Simulation summary

DFT-HSE06 predicts that Al₂Ga₂NSb₃ (R3m) has an electronic density of states near the Fermi level (within about 0.2 eV) of 0.097 states/eV per atom.
HSE12s gives BaNi₃Zn₂ (P6/mmm) a cell volume per atom of 16.5 Å³/atom.
r²SCAN+rVV10 gives S₂SeTeZr₂ (P3m1) (constrained to the Pt₂S₂SeTe lattice) (remark: without LO-TO splitting) a highest phonon wavenumber at q = 0 (without LO–TO splitting) of 359 1/cm.
DFT-r2SCAN predicts that PtTa₅ (P2/m) has a lattice constant a of 3.347 angstrom, a lattice constant b of 4.609 angstrom, a c lattice constant of 6.975 angstrom, a ρ_calc of 17.48 g cm⁻³, a mean nearest-neighbour distance of 2.796 angstrom and a mean bond length at the Pt site for 8-fold coordination of 2.819 angstrom.
r²SCAN0 gives AuCl₂Cs₄H (P2/m) a calculated minimum vertical band gap of 4.221 eV.
DFT-r2SCAN predicts that TiSi2-type Ge₂Ti has an electronic density of states near the Fermi level (within about 0.2 eV) of 0.331 states/eV per atom, a ħω_p (directional average) of 5.004 eV and an orientation-averaged ρλ product of 14.46 10⁻¹⁶ Ω m².
DFT-PBEsol predicts that ordered Cs₀.₇₅K₀.₂₅H (Pm3̄m) has an effective mass of electrons of 0.51 m_e.
PET-OMAD-S (machine-learned potential) predicts that CGeSi (Imm2) (-1.5% [100] uniaxial strain) has a wavenumber of the lowest-lying optical phonon at the Brillouin zone centre (negative if imaginary) of 167.6 1/cm.
DFT (LDA) gives PbNb2GaSb2 (P-4m2) an electronic density of states near the Fermi level (within about 0.2 eV) of 0.390 states/eV per atom.
TASK gives O₇TaTi₃ (C222₁) an electronic density of states near the Fermi level (within about 0.4 eV) of 0.405 states/eV per atom, a spin polarization P close to the Fermi level of 81.63 % and a maximum local spin moment of 0.619 μB.
LAK predicts that AlCuRu₂ (P4/mmm) has a cell volume per atom of 13.3 Å³/atom.
DFT-HSE06 gives Ge₃S₂Se₃Sn₂ (R3m) (-2.25% [0001] uniaxial strain) a calculated band gap of 0.36 eV.
DFT (LDA) predicts that HfZrS4 (P-3m1) has a calculated band gap of 0.49 eV.
DFT-r2SCAN gives AsClI₂Zn₃ (Pm) an average high-frequency dielectric constant of 5.158 and a n_∞ (orientational average) of 2.271.
DFT-PBEsol gives BaTaNbF6 (P312) (remark: doubtful) a harmonic average of the effective mass of holes over crystal directions of 0.277 m_e.
DFT-r2SCAN gives AlBNP (Pmc2₁) (+1.5% (100) biaxial strain) (remark: without LO-TO splitting) a highest phonon wavenumber at q = 0 (without LO–TO splitting) of 859 1/cm.